1. orthorhombic gallium titanium oxide Ga₂TiO₂ (#18): r2SCAN mean atomic volume 15.4 Å3/atom
2. monoclinic Ba₂SiTe₄ (#11): r2SCAN K_0 23 GPa